DFT results

compound  system  theory  remark  enthalpy of mixing from the two-dimensional end members Ga2TeSe and Ga2TeS of the same structure type [meV/atom]
Ga6Te3SeS2  two-dimensional crystal  r2SCAN  doubtful: it includes the strain energy of another functional's geometry  -1.770